DFT results

* D019 WCo3 (P63/mmc, No. 194): PBEsol+DMFT largest long-lived d-shell local moment in the paramagnetic state 0.232 μB, largest instantaneous d-electron local moment 1.462 μB, quasi-particle mass in units of the bare band mass 1.525
* B19 VPt (Pmma, No. 51): PBEsol+DMFT largest long-lived d-shell local moment in the paramagnetic state 0.490 μB, largest instantaneous d-electron local moment 1.974 μB, quasi-particle mass in units of the bare band mass 1.494